DD-r2SCAN gives Co on Ga's site in beta-Ga2O3 [C2/m] (on the Ga site with 6 O neighbours at a mean 2.00 Å, net spin 0 μB at charge 0 and 1 μB at charge -1, in a metastable form at charge -1) (remark: the spin is unsure; a lower electronic state was found; such values missed their lab check) a classical (Franck-Condon) emission energy for radiative electron capture at charge 0 of 0.47 eV and a vertical optical transition energy for electron ionization at q = -1 of 3.48 eV.
DD-r2SCAN predicts that a S dopant on an O site in HfZrO₄ [#7] (O site, 2 Hf + 2 Zr neighbours at a mean 2.19 Å, net moment 0 μB at charge +6 and 1 μB at charge +5) (remark: it has rearranged away from the named sites; one charge is never the lowest (negative U); an unsure charge correction; a lower structure may be missing; such values missed their lab check) has a classical (Franck-Condon) emission energy for radiative electron capture at charge +6 of 1.35 eV and a vertical optical transition energy for electron ionization at q = +5 of 5.57 eV.
HSE06 gives interstitial Fe paired with C at a substitutional site in diamond cubic Si [#227] (net spin moment: 3 μB for charge +1, 2 μB for charge 0, metastable defect configuration for charge +1) (remark: the pair isn't bound at some charges; such energies were too low in their lab check) a classical (Franck-Condon) emission energy for radiative electron capture at charge +1 of 0.30 eV, a vertical optical transition energy for electron ionization at q = 0 of 0.52 eV, a vertical luminescence energy for valence-band hole capture, initial defect charge 0 of 0.62 eV and an optical ionization energy (vertical) for hole detrapping from charge +1 of 0.84 eV.
HISS gives interstitial H paired with a vacancy on the Si sublattice in 4H-SiC [#186] (hexagonal Si site, spin moment 1 μB in charge state 0 and 2 μB in charge state -1) (remark: may be a broken-symmetry spin state; the spin is unsure; such values missed their lab check) a classical (Franck-Condon) emission energy for radiative electron capture at charge 0 of 1.41 eV, a vertical optical transition energy for electron ionization at q = -1 of 2.14 eV, a vertical luminescence energy for valence-band hole capture, initial defect charge -1 of 1.54 eV and an optical ionization energy (vertical) for hole detrapping from charge 0 of 2.27 eV.
HSE06 gives a P dopant on a Si site paired with a C dopant on an O site in alpha-quartz SiO₂ [#154] (N↑ − N↓ equivalent to 1 μB at q = 0 and 0 μB at q = -1) (remark: such energies were too low in their lab check) a classical (Franck-Condon) emission energy for radiative electron capture at charge 0 of 1.52 eV, a vertical optical transition energy for electron ionization at q = -1 of 4.00 eV, a vertical luminescence energy for valence-band hole capture, initial defect charge -1 of 3.82 eV and an optical ionization energy (vertical) for hole detrapping from charge 0 of 6.30 eV.
HISS predicts that Zn on Al's site next to a vacancy of N in wurtzite AlN [P63mc] (net spin 0 μB at charge +2 and 1 μB at charge +1) (remark: such values missed their lab check) has a classical (Franck-Condon) emission energy for radiative electron capture at charge +2 of 3.43 eV, a vertical optical transition energy for electron ionization at q = +1 of 5.96 eV, a vertical luminescence energy for valence-band hole capture, initial defect charge +1 of 0.65 eV and an optical ionization energy (vertical) for hole detrapping from charge +2 of 3.18 eV.
DD-r2SCAN gives a vacancy of O in rutile TiO2 [P42/mnm] (net spin 0 μB at charge +2 and 1 μB at charge +1) (remark: depends on the cell's size; the host also self-traps holes; such values missed their lab check) a vertical luminescence energy for valence-band hole capture, initial defect charge +1 of 2.28 eV.
DD-r2SCAN predicts that a C dopant on a La site in hexagonal La₂O₃ (net spin moment: 1 μB for charge -2, 2 μB for charge -3, metastable defect configuration for charge -2) (remark: one charge is never the lowest (negative U); the same atoms are lower as another defect; such values missed their lab check) has a classical (Franck-Condon) emission energy for radiative electron capture at charge -2 of 0.86 eV and a vertical optical transition energy for electron ionization at q = -3 of 3.47 eV.
r²SCAN gives interstitial H paired with a vacancy on the Hf sublattice in m-HfO₂ (N↑ − N↓ equivalent to 1 μB at q = 0 and 0 μB at q = -1) (remark: such energies were too low in their lab check) a classical (Franck-Condon) emission energy for radiative electron capture at charge 0 of 2.22 eV.
r²SCAN gives the O–vacancy pair in diamond (C) (N↑ − N↓ equivalent to 0 μB at q = +2 and 1 μB at q = +1) (remark: may be a broken-symmetry spin state; one charge would lose its carrier to a band; such energies were too low in their lab check) a classical (Franck-Condon) emission energy for radiative electron capture at charge +2 of 4.29 eV and an optical ionization energy (vertical) for hole detrapping from charge +2 of 0.07 eV.
HSE06 predicts that Tc on Si's site in β-Si3N4 [P63/m] (net spin 1 μB at charge 0 and 0 μB at charge -1) (remark: such energies were too low in their lab check) has a classical (Franck-Condon) emission energy for radiative electron capture at charge 0 of 1.99 eV, a vertical optical transition energy for electron ionization at q = -1 of 3.33 eV, a vertical luminescence energy for valence-band hole capture, initial defect charge -1 of 2.44 eV and an optical ionization energy (vertical) for hole detrapping from charge 0 of 3.78 eV.
HSE06 gives a Pb dopant on a Cd site in sphalerite-type CdTe (N↑ − N↓ equivalent to 1 μB at q = +1 and 0 μB at q = 0) (remark: such energies were too low in their lab check) a classical (Franck-Condon) emission energy for radiative electron capture at charge +1 of 0.84 eV, a vertical optical transition energy for electron ionization at q = 0 of 1.26 eV, a vertical luminescence energy for valence-band hole capture, initial defect charge 0 of 0.25 eV and an optical ionization energy (vertical) for hole detrapping from charge +1 of 0.68 eV.